Task: estimate the PBEsol+DMFT result for the La-Sc-Ni compound LaScNi₁₀ in No. 47.
Answer: maximum long-time d-shell magnetic moment in the paramagnetic phase 0.208 Bohr magnetons and largest unscreened (instantaneous) d-shell local moment 1.033 Bohr magnetons

Q: What does DFT-HSE06 give for a lead atom occupying a gallium lattice site (Pb_Ga) (next to 8 Ga and 4 Mn) in Mn-Ga compound Mn₂Ga₃ in No. 83 (1 in 18) (remark: doubtful: it includes the strain energy of another functional's geometry)?
A: The substitution energy E_sub is 0.61 eV.

Q: What does DFT-r2SCAN give for a lead atom occupying a gallium lattice site (Pb_Ga) in Y-Sc-Cu-Ga compound YScCu₂Ga₂ in No. 164 (1 in 12)?
A: The density of states N(E) averaged over approximately EF ± 0.4 eV is 0.472 states/eV per atom.

Q: What does DFT-PBEsol give for CdCu₂GeS₃Se in No. 8?
A: The calculated largest Eg near the Fermi energy is 0.243 eV and the calculated energy of the lowest unoccupied state relative to the highest occupied state is 0.243 eV.